InGaZnO4 (amorphous, quench rate = 270 K/ps), In atom (with a share of the trapped electrons; neighbours O at 2.05, 2.12, 2.17 and 2.18 Å; nearest metal In at 3.05 Å; 4.28 Å from the defect) at interstitial H (charge -1; as a hydroxyl; nearest metals Zn at 2.3 Å, In at 2.5 Å, In at 2.6 Å, In at 2.7 Å and In at 2.9 Å) by HSE06 on r²SCAN geometries (remark: such values missed their lab check, which had only other elements; a learned potential made the glass; metals trap two of the electrons, and in HSE06 such forms are almost never as stable as charge +1) -> quadrupole coupling C_Q of ¹¹⁵In 295 MHz, field-gradient asymmetry η 0.46
amorphous-phase SiO2, one He atom, at one cell's bottleneck, in a ring of 7 Si and 7 O atoms, centred 2.29 Å from the nearest atom of the undisturbed glass, closest contact He to O 2.38 Å by r²SCAN+rVV10 (remark: not checked against measurements; a learned potential made the glass) -> barrier to permeation (highest point of the easiest path through the glass, relative to the free gas) 0.18 eV, barrier to diffusion (highest point of the easiest path through the glass, relative to the lowest site) 0.22 eV, zero-point correction to the barrier to permeation 0.04 eV